DFT results

Crystal, Space group, System, Method, Remark, Substitution energy [eV]
monoclinic titanium trisulfide (TiS3), P21/m, "Zr_Ti center, site fraction 1/8", HSE06+D3(BJ), doubtful: it includes the strain energy of another functional's geometry, -0.99
hexagonal Zr5GeSb3, P63/mcm, "Ga_Ge center, site fraction 1/4", PET-OMat-S (machine-learned potential), -, 0.14
monoclinic PdNi7Ge4, Pm, "Ir_Ni center (site 2 of 7), site fraction 1/14", SOGGA, -, 0.34
LaPtGeSi, P21/m, "Al substituting for Ge, 1 in 8", PBEsol, -, 0.34
tetragonal Ta4VC5, I4/mmm, "P_C center (next to 6 Ta), site fraction 1/25", GAM, doubtful: it includes the strain energy of another functional's geometry, 1.51
triclinic V9Te8, P1, "Mo_V center (site 1 of 9), site fraction 1/18", LDA, doubtful: it includes the strain energy of another functional's geometry, 0.43
trigonal HfNb5C3N3, P3m1, "Pb_Hf center, site fraction 1/4", r²SCAN+SOC, doubtful: it includes the strain energy of another functional's geometry, 8.27
Hf2TiC3, P-3m1, "P substituting for C (site 3 of 4), 1 in 24", PBEsol, -, 0.81
tetragonal Zr3GeO8, I-42m, "Pb_Ge center, site fraction 1/4", MACE-MPA-0 (machine-learned potential), -, 3.62
Rb2Ag2SeTe, P-6m2, "Pb substituting for Ag (next to 3 Te), 1 in 8", r2SCAN, -, 1.34
monoclinic SrGe2O5, C2/c, "Ga_Ge center (6-fold site), site fraction 1/8", r2SCAN, -, 1.25
Hf3Zr2CN4, I4mm, "P substituting for C, 1 in 5", PET-OMat-S (machine-learned potential), -, 1.57
hexagonal perovskite Ba5Nb4O15, -, "Sc_Nb center (3-fold site), site fraction 1/4", PBEsol, -, 3.67
tetragonal Ga3AlP4, I-42m, "Sn_P center, site fraction 1/16", OFR2, doubtful: it includes the strain energy of another functional's geometry, 2.27
monoclinic InSbSe4, P2/m, "Br_Se center (next to 2 In, 1 Sb and 1 Se), site fraction 1/16", HSE06+D3(BJ), doubtful: it includes the strain energy of another functional's geometry, -1.60
beta-molybdenum digermanide, I4/mmm, "Sn_Ge center, site fraction 1/18", SevenNet-0 (machine-learned potential), -, 0.76
Ti3VSi8, C2, "Bi substituting for Si (site 5 of 6), 1 in 24", HSE06, -, 3.43
rhombohedral aluminum monoxycarbide (Al2CO), R-3m, "Ge_Al center (next to 6 C), site fraction 1/16", HSE06, doubtful: it includes the strain energy of another functional's geometry, 4.21
D0c Pt3Al, -, "Mg_Al center, site fraction 1/8", PET-OMat-S (machine-learned potential), -, 0.50
RbH3O2, Cmc21, "K substituting for Rb, 1 in 6", PBEsol, -, -0.02
cubic ScRhCu4, F-43m, "Hf_Sc center, site fraction 1/4", PET-OMAD-S (machine-learned potential), -, 0.04
rhombohedral LiLuC2O6, R-3, "Hg_Li center, site fraction 1/4", vdW-DF-C09, doubtful: it includes the strain energy of another functional's geometry, 5.99
orthorhombic Ir3CoCu2Al6, Pmm2, "Pd_Cu center (14-fold site), site fraction 1/8", r2SCAN, doubtful: it includes the strain energy of another functional's geometry, -1.31
Sr2MnNi3Ge4, C222, "Fe substituting for Ni (5-fold site), 1 in 9", PET-OMat-S (machine-learned potential), -, 0.97
tetragonal V2Ir3Al, P4/mmm, "Sn_Al center, site fraction 1/4", PBEsol, -, 2.22
orthorhombic K3H2F, Immm, "Se_F center, site fraction 1/5", r2SCAN, -, 5.18
Pd2In3, P-3m1, "Sb substituting for In (11-fold site), 1 in 18", PBEsol, -, 0.32
tetragonal Ca2MgPt4Al3, P-4m2, "Li_Mg center, site fraction 1/4", r2SCAN, -, 0.23
monoclinic Hf2ZrAgN, P2/m, "C_N center, site fraction 1/6", r2SCAN, -, 1.72
hexagonal ZrNb3N4, P-6m2, "F_N center (next to 6 Nb), site fraction 1/16", r2SCAN, -, 1.54
monoclinic Pb3Sn2S2Te3, Cm, "In_Sn center (next to 3 S and 3 Te), site fraction 1/6", HSE06, doubtful: it includes the strain energy of another functional's geometry, 0.21
Hf3Ge2, P4/mbm, "Ru substituting for Ge, 1 in 12", PBEsol, -, 1.64